Crystal  Symmetry  Theory  Heat of formation [eV per atom]
hexagonal Au3Ni2Sr  P6/mmm  r2SCAN+rVV10  -0.26
tetragonal MnZn  P4/mmm  TPSS  0.03